Simulation summary

According to HSE06, ZrHfSi (Ima2) has an energy of formation of -0.84 eV per atom. According to SCAN+rVV10, TaTe2H (R3m) has a mean electron mass of 0.41 electron masses.